At the r2SCAN on HSE06 geometries level, a defect pair of a carbon antisite on the silicon site and vanadium incorporated on the silicon sublattice in 4H-carborundum in #186 (4H polytype, charge 0, spin 1/2, on the quasi-cubic site of Si and the quasi-cubic site of Si, about C1 symmetry, nucleus: C with 1 C at 1.62 Å, 2 Si at 1.93 to 1.94 Å and 1 V at 1.99 Å, 1.99 Å from the atom with the most spin) (remark: in a test radical the isotropic part was over 25% off the all-electron value) shows an A_iso(¹³C) of -19.6 MHz and a b(¹³C) (where A∥ = a + 2b) of -1.14 MHz.
According to DD-PBE0 on HSE06 geometries, gallium at a substitutional site in C (carbon) in #227 (charge +1, spin 1, about C3v symmetry, nucleus: C with 4 C at 1.52 to 1.55 Å, 2.34 Å from the atom with the most spin, mean of 3 alike) (remark: probably depends on the cell's size) has an A_iso(¹³C) of 5.20 MHz, a b(¹³C) (where A∥ = a + 2b) of 2.13 MHz and a net spin within the atom's Voronoi cell of 0.029 electrons.